Calculated properties

La2YNi2B2N3 (space group I4/mmm), (100) surface, 7.3 Å film by HISS => density of states within about 0.2 eV of the Fermi energy 0.340 states/eV per atom
SnRuCa, film, in (100) orientation,, about 9 Å thick (on the ordered crystal's own axes) by DFT-PBEsol => density of states within about 0.2 eV of the Fermi energy 0.711 states/eV per atom
SnPd4Sc2Mg(11-20) slab (space group R-3m, #166), 11.4 Å film by DFT-r2SCAN => density of states within about 0.2 eV of the Fermi energy 0.471 states/eV per atom
Cu2NiPd (space group R-3m, #166) by WC => density of states within about 0.2 eV of the Fermi energy 0.722 states/eV per atom, average Fermi velocity 4.126 10⁵ m/s, maximum site-projected spin moment 0.000 Bohr magnetons
InCuAuHf, film, in (110) orientation,, about 9 Å thick, with Ag for the outermost Cu by vdW-DF3-opt1 => density of states within about 0.2 eV of the Fermi energy 0.473 states/eV per atom
MgY2Rh3 (space group P-3m1), (10-10) surface, 8.1 Å film by HISS => density of states within about 0.2 eV of the Fermi energy 0.317 states/eV per atom
NbRuO4(100) slab (space group P-421m, #113), 7.2 Å film by DFT-r2SCAN => density of states within about 0.2 eV of the Fermi energy 0.476 states/eV per atom
ordered Sr1.5Ca0.5Zn(110) slab (space group P4mm, #99), 5.4 Å film by r2SCAN+SOC => density of states within about 0.2 eV of the Fermi energy 1.073 states/eV per atom
TaSrBa2O6(010) slab (space group C2/m, #12), 9.1 Å film by DFT-r2SCAN => density of states within about 0.2 eV of the Fermi energy 1.007 states/eV per atom
NiZrSi(100) slab (space group Imm2, #44), 5.9 Å film by DFT-HSE06 => density of states within about 0.2 eV of the Fermi energy 0.561 states/eV per atom
WNiP2(10-10) slab (space group P63/mmc, #194), 14.4 Å film by DFT-r2SCAN => density of states within about 0.2 eV of the Fermi energy 0.418 states/eV per atom
PdMoTi2(110) slab (space group Fm-3m, #225), 8.8 Å film by DFT-HSE06 => density of states within about 0.2 eV of the Fermi energy 0.539 states/eV per atom
NiPt5, film, in (010) orientation,, about 12 Å thick, with Ir for the outermost Pt by DFT-r2SCAN => density of states within about 0.2 eV of the Fermi energy 1.426 states/eV per atom
In4Pd5Hf(110) slab (space group P4/mmm, #123), 4.7 Å film by r2SCAN+SOC => density of states within about 0.2 eV of the Fermi energy 0.504 states/eV per atom
Ba3Ga2 (space group C2/c), (110) surface, 18.4 Å film by optPBE-vdW => density of states within about 0.2 eV of the Fermi energy 0.809 states/eV per atom
MnWTa2, film, in (100) orientation,, about 9 Å thick ({110} on the underlying cubic axes), with Cu for the outermost Mn by HSE12s+SOC => density of states within about 0.2 eV of the Fermi energy 0.554 states/eV per atom
PtBa2Si(010) slab (space group Amm2, #38), 7.5 Å film by DFT-PBEsol => density of states within about 0.2 eV of the Fermi energy 0.932 states/eV per atom
PdRhLa4(101) slab (space group P4/mcc, #124), 9.5 Å film by r2SCAN+SOC => density of states within about 0.2 eV of the Fermi energy 0.991 states/eV per atom
CaRuBN (space group P4/nmm), (100) surface, 5.4 Å film by v2-sregTM => density of states within about 0.2 eV of the Fermi energy 0.571 states/eV per atom
Cu3Rh3Ir(0001) slab (space group P63/m, #176), 6.5 Å film by DFT-HSE06 => density of states within about 0.2 eV of the Fermi energy 0.656 states/eV per atom
VNb2C2(001) slab (space group C2/m, #12), 5.5 Å film by r2SCAN+D3(BJ)-ATM+SOC => density of states within about 0.2 eV of the Fermi energy 0.689 states/eV per atom
ordered Hf0.5Zr1.5S3(010) slab (space group C2/m, #12), 10.7 Å film by DFT-HSE06 => density of states within about 0.2 eV of the Fermi energy 0.383 states/eV per atom
SnAg4Se5, film, in (001) orientation,, about 8 Å thick by DFT (LDA) => density of states within about 0.2 eV of the Fermi energy 0.550 states/eV per atom
InZrSb2(010) slab (space group Amm2, #38), 4.0 Å film by SCAN+rVV10 => density of states within about 0.2 eV of the Fermi energy 0.843 states/eV per atom